Computed values

Calculations on gaseous SiH3(OPh)⁻ (doublet, anion of: (phenoxy)silane) with ωB97X-D3(BJ) (remark: the ion is at best metastable) yield a ∠(H–Si–O)_max of 165 degrees.